With HISS + one-dimensional multiphonon theory with HSE06 coupling, we obtain for the S_O-V_Ga associate in monoclinic Ga2O3 (on an Ga site with 4 O neighbours (mean 1.84 Å) and an O site with 4 Ga neighbours (mean 2.01 Å), total moment 1 μB at q = +2 and 0 μB at q = +1, metastable geometry at q = +2 and +1) (remark: it has rearranged away from the named sites; one charge is never the lowest (negative U); the same atoms are lower as another defect; other routes probably dominate; such values missed their lab check badly, and real capture can be far faster) a direct multiphonon-emission cross section for conduction-band electron capture at 300 K, q = +2 of 2.9e-18 cm².
With rev-vdW-DF2//r²SCAN+rVV10, we obtain for the reaction InMe3 → InMe2* + Me* (dissociative adsorption) on bare Pt(111) surface (1.07 nm² surface cell) (remark: not checked against measurements; its electronic state is in doubt) a reaction energy ΔE, separated reactants → product of -2.74 eV.
Calculations on the Se_As-V_Ga associate in GaAs (charge -1, spin 1/2, about Cs symmetry, nucleus: As with 4 Ga at 2.45 to 2.47 Å, 4.16 Å from the atom with the most spin, mean of 2 alike) with PBEsol on HSE06 geometries (remark: probably depends on the cell's size) yield a Voronoi atomic spin population ρ of 0.021 electrons.
With RPBE ΔSCF on r²SCAN+rVV10 geometries, we obtain for a C atom (bonded to H, 2 C and Pt) of intact adsorbed Pt(MeCp)Me3 on clean, distorted cubic TaN(100) surface (areal coverage of 0.65 per square nanometer) (remark: its lab check passed, but had no case like this; the thin slab distorts; the surface is metastable, as it has a lower form; partly dissociated, with a bond stretched by over 18%; the slab is probably too thin, so it may be 0.4 eV off) a C 1s binding energy (referenced to the Fermi level, calibrated to one measured line) of 284.87 eV.
Calculations on the gas-phase formation of ScH3 and HBr from ScH2Br and H2 by protonolysis with collision-limit rate theory on PBE0-D3(BJ)//ωB97X-D3(BJ) (remark: the same calculation in ωB97M-V missed its lab check on rates; no saddle was found, and the real rate may be far lower) yield a log10 rate constant (upper bound, cm3 molecule-1 s-1, 100 °C, high-P limit) of -39.8, a log10 rate constant (upper bound, cm3 molecule-1 s-1, 200 °C, high-P limit) of -33.2, a log10 rate constant (upper bound, cm3 molecule-1 s-1, 300 °C, high-P limit) of -29.0 and a log10 rate constant (upper bound, cm3 molecule-1 s-1, 400 °C, high-P limit) of -26.0.
With r²SCAN ΔSCF on r²SCAN+rVV10 geometries, we obtain for a C atom (bonded to H and 2 C; one of 4 alike) of intact adsorbed MgCp2 on clean m-HfO2(-111) (areal coverage of 0.76 per square nanometer) (remark: its lab check passed, but had no case like this; partly dissociated, with a bond stretched by over 18%) an E_B(C 1s) (adsorbate-free surface E_vac = 0, calibrated to one experimental line) of 289.16 eV.
Calculations on an O atom (bonded to 2 In and 1 Ga; 3.21 Å from the defect) at an O vacancy holding one H (charge +1; as H on metal; the missing O was bonded to 2 In and 2 Ga; nearest metals Ga at 1.9 Å, Ga at 2.2 Å, In at 2.4 Å, In at 2.4 Å and Zn at 3.5 Å) in amorphous InGaZnO_x (In/Ga/Zn molar ratio 2/3/1) with LAK on r²SCAN geometries (remark: such values missed their lab check; a learned potential made the glass) yield a ¹⁷O C_Q of 3.42 MHz.
With r2SCAN, we obtain for P trapped at a vacancy of Si in NbSi2 in P6222 (P next to 5 Nb and 7 Si, including the vacancy's formation, P taken from P2 gas, removed Si referred to the pure element) (remark: not checked against measurements) a solution energy E_sol excluding zero-point energy of -1.09 eV and a solution energy E_sol including zero-point energy of -1.07 eV.